Formula, Symmetry, Functional, Result
AgMnTe2, "R-3m, rhombohedral", r2SCAN, nearest-neighbour Mn–Te distance 2.84 Å; nearest-neighbour Ag–Te distance 2.98 Å
Tl2Co3Cl8, "C2/m, monoclinic", r2SCAN+U+rVV10, nearest-neighbour Co–Cl distance 2.41 Å; nearest-neighbour Tl–Cl distance 3.05 Å
C36H34O2, P-1, r2SCAN+rVV10, nearest-neighbour C–H distance 1.08 Å; C–C nearest-neighbor distance 1.34 Å; nearest-neighbour C–O distance 1.36 Å
Na2Y2NpSe6, "C2/m, monoclinic", r2SCAN+rVV10, nearest-neighbour Np–Se distance 2.82 Å; nearest-neighbour Y–Se distance 2.86 Å; nearest-neighbour Na–Se distance 3.00 Å
Pu2Br3F2, "C2/m, monoclinic", r2SCAN+rVV10, nearest-neighbour Pu–F distance 2.38 Å; nearest-neighbour Pu–Br distance 2.97 Å
Mg3SnCl8, "R-3m, rhombohedral", r2SCAN+rVV10, nearest-neighbour Mg–Cl distance 2.51 Å; nearest-neighbour Sn–Cl distance 2.78 Å
PaTcIn, "C2/m, monoclinic", r2SCAN, nearest-neighbour Pa–Tc distance 2.34 Å; nearest-neighbour Tc–In distance 2.77 Å
Nb4FeNi, "P4/mcc, tetragonal", r2SCAN, Fe–Fe nearest-neighbor distance 2.46 Å; Ni–Ni nearest-neighbor distance 2.46 Å; nearest-neighbour Nb–Fe distance 2.64 Å
HfZrRhCu, "F-43m, cubic", r2SCAN, nearest-neighbour Hf–Cu distance 2.82 Å; nearest-neighbour Hf–Rh distance 2.82 Å; nearest-neighbour Zr–Rh distance 2.82 Å
ordered K1.5Na0.5Po, "Ibam, orthorhombic", r2SCAN+rVV10, nearest-neighbour Na–Po distance 3.26 Å; nearest-neighbour K–Po distance 3.46 Å
Pb2CuNpO6, "C2/m, monoclinic", r2SCAN, nearest-neighbour Np–O distance 1.92 Å; nearest-neighbour Cu–O distance 1.97 Å; nearest-neighbour Pb–O distance 2.53 Å
Cs4CaCd3Cl12, Im-3m, r2SCAN+rVV10, nearest-neighbour Cd–Cl distance 2.58 Å; nearest-neighbour Ca–Cl distance 2.67 Å; nearest-neighbour Cs–Cl distance 3.71 Å
BaZnOTe, P3m1, r2SCAN+rVV10, nearest-neighbour Zn–O distance 1.89 Å; nearest-neighbour Ba–O distance 2.57 Å; nearest-neighbour Zn–Te distance 2.68 Å
Hf2MoCo3, "P63/mmc, hexagonal", r2SCAN, Co–Co nearest-neighbor distance 2.42 Å; nearest-neighbour Mo–Co distance 2.52 Å; nearest-neighbour Hf–Co distance 2.87 Å
K2CuVSe4, "Fddd, orthorhombic", r2SCAN+rVV10, nearest-neighbour V–Se distance 2.29 Å; nearest-neighbour Cu–Se distance 2.40 Å; nearest-neighbour K–Se distance 3.35 Å
C14H21NO2S, "P1, triclinic", r2SCAN+rVV10, nearest-neighbour H–N distance 1.02 Å; nearest-neighbour C–H distance 1.08 Å; C–C nearest-neighbor distance 1.39 Å; nearest-neighbour O–S distance 1.44 Å